DFT results

Formula; System; Functional; Remark; Result
gaseous CF3NO; name: trifluoronitrosomethane; PBE0-D3(BJ)//ωB97X-D3(BJ); not checked against measurements; "vertical electron affinity 0.99 eV; anion vertical detachment energy 2.78 eV"
gaseous Ge(SH)4; -; PBE0-D3(BJ); -; "dipole moment 0.01 D; HOMO energy -7.46 eV; calculated HOMO-LUMO gap 5.75 eV; zero-point energy 100.4 kJ/mol; standard entropy at 298 K 414 J/(mol K); harmonic wavenumber of the strongest infrared band 414 cm-1"
amorphous InGaZnO4 of low density (5.53 g/cm³); "Zn atom (bonded to 4 O; 3.57 Å from the defect) at an O vacancy holding one H (charge +1; as H on metal; the missing O was bonded to 1 In and 2 Zn; nearest metals Zn at 1.5 Å, Zn at 1.6 Å, In at 2.5 Å, Ga at 2.9 Å and Zn at 3.4 Å)"; LAK on r2SCAN geometries; "such values missed their lab check; a learned potential made the glass"; quadrupole coupling C_Q of ⁶⁷Zn 25.8 MHz
displacement of H2O from [Ru(H2O)6]³⁺ by C7H6N2 to form [Ru(C7H6N2)(H2O)5]³⁺ in aqueous solution; ligand, in any protonation state: benzimidazole; ωB97M-V/SMD//B3LYP-D4 with 12 explicit outer waters; "this method missed its lab check; the method's mean absolute error on like measurements is 1.8 log units"; "log10 of the binding constant at 25 °C 9.5; standard Gibbs energy of reaction at 25 °C -54.3 kJ/mol"
bare Pnma-NiSi(010) (shortest cell edge along b); "C atom (in C3H9Si; bonded to 3 H and Si; one of 3 alike) of reacted SiMe3F (split into C3H9Si (on Si) and F (on Si)), at a coverage of 0.89/nm²"; PBEsol ΔSCF on r2SCAN+rVV10 geometries; "its lab check passed, but had no case like this; the thin slab distorts; the surface is metastable, as it has a lower form; other products may be lower"; core-level C 1s binding energy (from the Fermi level, calibrated to one measured line) 283.65 eV
the reaction COH* → CO* + H* on Co(0001); -; harmonic transition-state theory on r2SCAN+rVV10//rev-vdW-DF2; the same calculation in rev-vdW-DF2 missed its lab check on barriers; "log10 of the forward rate constant in s⁻¹ (200 °C) 3.9; log10 of the forward rate constant in s⁻¹ (300 °C) 5.5; log10 of the forward rate constant in s⁻¹ (400 °C) 6.6; log10 of the backward rate constant in s⁻¹ (300 °C, per site at unit coverages) -4.7"
Si(001)-(2×1) with all other surface sites capped by H; reaction GeCl4(g) → GeCl3* + Cl* (dissociative adsorption) at neighbouring atoms of two dimers in one row (bare Ge and bare Ge), 2.36 nm² surface cell; transition-state theory on rev-vdW-DF2//r2SCAN+rVV10; "r2SCAN+rVV10 missed its lab check on barriers; a lower path may exist; its electronic state is in doubt"; "log10 of the rate constant of crossing the barrier in s⁻¹ (from the adsorbed state, 800 °C) 12.2; log10 of the rate constant of crossing the barrier in s⁻¹ (from the adsorbed state, 1000 °C) 12.2"
gas-phase dissociative ionization e⁻ + RhCp(C2H4)(CO) → RhCp(CO) + C2H4⁺ + 2 e⁻; -; PBE0-D3(BJ)//ωB97X-D3(BJ); "not checked against measurements; a ground state's spin is unsure"; thermochemical threshold energy at 0 K 12.28 eV
gaseous RuI(CO)3; name: tricarbonyliodoruthenium; ωB97M-V//ωB97X-D3(BJ); -; "Ru 4d share of the extra electron's orbital in the relaxed anion 76 %; Ru 5s share of the extra electron's orbital in the relaxed anion 10 %; C 2p share of the extra electron's orbital in the relaxed anion 7 %; O 2p share of the extra electron's orbital in the relaxed anion 5 %; root-mean-square radius of the extra electron's orbital in the relaxed anion 1.4 Å"
elementary step AlHBr2* → AlBr2* + H* on the Al-terminated (110) surface of γ-TiAl; -; harmonic transition-state theory on rev-vdW-DF2; this method missed its lab check on barriers; "log10 of the forward rate constant in s⁻¹ (200 °C) 12.2; log10 of the forward rate constant in s⁻¹ (300 °C) 12.3; log10 of the forward rate constant in s⁻¹ (400 °C) 12.5; log10 of the backward rate constant in s⁻¹ (300 °C, per site at unit coverages) 8.0; log10 of the reaction probability per collision from the gas (300 °C) 0.0"
h-BN-like Al0.83Sc0.17N with 12.5% Lu substitution on the cation sublattice, layers constrained to be planar; cell and ions relaxed to zero stress, single Al34Sc8Lu6N48 SQS cell; DFT (PBEsol); not checked against measurements; energy relative to the wurtzite phase 86.3 meV per formula unit
Ti in hcp Ru at the symmetric tilt grain boundary with boundary plane (11-23) and rotation axis [1-100]; solute coverage of one atom per 0.83 nm²; DFT (PBEsol); the same calculation in r2SCAN missed its lab check; segregation energy from a substitutional site in bulk Ru (negative if bound) (most stable site) -0.86 eV
N-doped Σ9 (221)[1-10] symmetric tilt grain boundary of fcc Cu; solute coverage of one atom per 0.77 nm²; RPBE; the same calculation in r2SCAN missed its lab check; segregation energy from an interstitial site in bulk Cu (negative if bound) (most stable site) -0.39 eV
amorphous-phase In2O3; "hydroxyl's O at interstitial H (charge -1; with two electrons trapped on metals)"; LAK on r2SCAN geometries; "such values missed their lab check; a learned potential made the glass; most sites may ionize in a larger cell; some sites aren't minima in HSE06; most sites include a lasting rearrangement of the glass; most sites are probably less stable than at charge +1"; "size of the quadrupole coupling C_Q of ¹⁷O (mean over 16 sites) 5.24 MHz; size of the quadrupole coupling C_Q of ¹⁷O (lowest of 16 sites) 3.71 MHz; size of the quadrupole coupling C_Q of ¹⁷O (highest of 16 sites) 6.80 MHz; scatter (1σ) of the size of the quadrupole coupling C_Q of ¹⁷O (over 16 sites) 0.96 MHz"
layered hexagonal (held flat) AlN with In on 8.33% of the cation sites; stress-free, one quasi-random Al44In4N48 cell; r2SCAN+rVV10; -; "volume per cation site 20.23 Å³; c/a ratio 1.273"
gaseous TaCl2I; name: dichloroiodotantalum; ωB97X-D3(BJ); a ground state's spin is unsure; "Hirshfeld charge on the Ta atom 0.41 e; Hirshfeld charge on each Cl atom -0.14 e; Hirshfeld charge on the I atom -0.13 e; Hirshfeld spin population on the Ta atom 1.80; Hirshfeld spin population on each Cl atom 0.04; Hirshfeld spin population on the I atom 0.13"